Computed values

compound  space group  method  mixing energy relative to Ca₂F₃Cl and Ca₂F₃Br in the R3m structure [meV per atom]
Ca4F6BrCl  Pm  DFT (PBE)  1.939